Calculated properties

VPbO2 [R-3m]; DFT (r2SCAN); density of states within about 0.2 eV of the Fermi level 0.555 states/eV per atom; mean Fermi velocity 3.004 10⁵ m/s; spin polarisation near the Fermi level 86.11 %; largest spin moment on one atom 1.607 μB
HfTiAuCu [P4mm, no. 99]; HISS; calculated band gap 0.00 eV
tetragonal yttrium niobate [I41/a, no. 88], uniaxially strained by +1.5% along [001], zero transverse strain; DFT (PBEsol); calculated smallest direct gap 4.046 eV [experimental value: unstrained YNbO4 (C2/c): band gap = 4.1 eV]
InGa2AlSb3As [Amm2]; r2SCAN-L; energy of mixing from InGa2AlSb4 and InGa2AlAs4 in the Amm2 structure 9.251 meV/atom
RbMgTlF4 [I4mm, no. 107], -1.2% (001) biaxial strain; DFT (PBEsol); volume 16.0 Å³ per atom
NaCa2BiO [P4/mmm, no. 123]; DFT (PBEsol); lowest optical phonon at the zone centre (negative if imaginary) 106.9 cm⁻¹
La7In [Fm-3m], +1.5% uniaxial strain along [110]; DFT (PBEsol); density of states within about 0.2 eV of the Fermi level 1.279 states/eV per atom; energy relative to the unstrained cell 0.992 meV/atom; uniaxial stress, positive in tension 0.690 GPa
InAsS4 [I-4, no. 82], in the unit cell of InPS4; DD-r2SCANH; calculated smallest direct gap 3.762 eV
Li3MoO3F3 [R3, no. 146], +1% (0001) biaxial strain; r2SCAN+SOC; energy relative to the unstrained cell 0.928 meV/atom; mean in-plane stress, positive in tension 1.435 GPa
CaClI [C2/m, no. 12], P = 0.5 GPa; r2SCAN+D3(BJ); lowest optical phonon at the zone centre (negative if imaginary) 42.90 cm⁻¹
NiCu3In2 [P-3m1], +2.4% biaxial strain in the (10-10) plane; DFT (PBEsol) (remark: without LO-TO splitting); highest zone-center phonon frequency 199 cm⁻¹
MnCu5 [Cmmm, no. 65]; DFT (LDA) (remark: doubtful: it includes the strain energy of another functional's geometry); formation energy 0.18 eV per atom
ZrV2S4Se2 [P-3m1], -1.5% biaxial strain in the (0001) plane; rVV10; strain normal to the (0001) plane 1.041 %
tetradymite-type Bi2Te2Se [R-3m, no. 166]; GFN1-xTB (tight binding); lowest optical phonon at the zone centre (negative if imaginary) 41.77 cm⁻¹
Cu4MnSe4 [I-42m, no. 121], P = 8 GPa; DFT (LDA); density of states within about 0.2 eV of the Fermi level 0.331 states/eV per atom; spin polarisation near the Fermi level 94.35 %; largest spin moment on one atom 3.016 μB
ZnGaAsS [R3m], +1.5% biaxial strain in the (0001) plane; DFT (r2SCAN); lattice constant a 3.980 Å; lattice constant c 19.02 Å; density 4.621 g/cm³; mean distance to the nearest neighbour 2.388 Å; shortest distance from As to its first shell of neighbours 2.430 Å; longest distance from As to its first shell of neighbours 2.430 Å
BaSrMg4Cu4 [Cmmm, no. 65]; DFT (r2SCAN); mean distance from Sr to its 16 nearest neighbours 3.512 Å
Cs2Cu2Cl2IBr [Amm2, no. 38]; DFT (r2SCAN); formation energy -1.33 eV per atom
MnPd7 [Fm-3m, no. 225]; DFT (PBEsol) (remark: not the ground state; doubtful: two programs disagree under PBEsol); net magnetic moment 0.70 μB per atom
Y2Au2SO3 [Pm]; HISS+SOC; calculated band gap 3.46 eV
B4AlSb3As2 [Imm2, no. 44]; DFT (PBEsol); formation energy 0.29 eV per atom
Ti4AuGaC2 [P-6m2, no. 187]; DFT (PBEsol) (remark: without LO-TO splitting); highest zone-center phonon frequency 648 cm⁻¹
HfWO4 [Cmmm]; DFT (PBEsol); density of states within about 0.2 eV of the Fermi level 0.732 states/eV per atom; shear modulus (Hill average) 74.47 GPa; Young's modulus (Hill average) 203.1 GPa; Poisson's ratio (Hill average) 0.364; longitudinal speed of sound in a polycrystal 5.910 km/s; transverse speed of sound in a polycrystal 2.735 km/s
PtSnS2Te2 [P3m1, no. 156]; r2SCAN+D3(BJ) (remark: without LO-TO splitting); highest zone-center phonon frequency 307 cm⁻¹